First-principles data

Crystal, Space group, Case, Theory, Remark, Result
Zr₂Co₂Zn, Immm, -, DFT (r2SCAN), -, compression modulus 141 GPa
Ru2MnAl, Fm-3m, (331) surface, DFT (r2SCAN), -, workfunction 4.5 eV
LiMgAlH₆, P321, -, hybrid DFT (HSE06), -, calculated Eg^dir 4.76 eV
GaSiO3, P1, -, DFT (r2SCAN), -, compression modulus 33 GPa
PbMg₂O₄, Imma, -, DFT (r2SCAN), -, cell volume per atom 12 Å3/atom
Hg₃BeSe₄, P4̄3m, -, DFT (r2SCAN), -, cell volume per atom 26 Å3/atom
Sc₆CN₂, C2/m, -, DFT (r2SCAN), -, net spin moment 0.0 Bohr magnetons per atom
Ba₃Cd₂Sb₄, C2/m, -, DFT (r2SCAN), -, net spin moment 0.0 Bohr magnetons per atom
ZnCrF₅, P1̄, temperature: 300, hybrid DFT (HSE06), without scattering by spins, "lattice contribution to the thermal conductivity at 300 K, maximum over all directions (Boltzmann transport, HSE06) 1.92 W m⁻¹ K⁻¹; directionally averaged lattice thermal conductivity κL of the isotopically pure crystal at 300 K from the HSE06 phonon BTE 1.56 W m⁻¹ K⁻¹; κL along a at 300 K (HSE06, BTE) 1.53 W m⁻¹ K⁻¹; lattice thermal conductivity along the b axis at 300 K from the Boltzmann transport equation with HSE06 1.45 W m⁻¹ K⁻¹; c-axis κl at T = 300 K obtained by solving the BTE at the HSE06 level 1.59 W m⁻¹ K⁻¹"
InGeTe, R3̄m, -, hybrid DFT (HSE06), -, calculated Eg^dir 0.19 eV; crystallographic density Dx 5.29 g/cc; energy relative to the most stable decomposition products 38 meV per atom
Rh3Te2, Cmcm, -, "r2SCAN, from the optical spectrum", -, free-carrier plasma energy 3.68 eV
CaYO₂(O₂), Cm, -, DFT (r2SCAN), -, shear elastic modulus 24 GPa; E 67 GPa
Pd₅Ge, C2/m, (1 1 0) surface plane, r2SCAN+rVV10, -, workfunction 5.1 eV
Bi₂Si₃O₉, P6₃/m, -, "r2SCAN with independent particles and HSE06's gap, at 589 nm", -, Δn at 589 nm (for hν < direct Eg) 0.041; n at 589 nm (for ħω < direct Eg) 1.83
Pb₄RhSb₃O₁₃, R3m, -, DFT (r2SCAN), -, cell volume per atom 14 Å3/atom
Zn3MoN4, Pmn21, -, "HSE06 with spin-orbit coupling where it matters, at 300 K", -, conduction-band DOS effective mass from HSE06 3.75 mₑ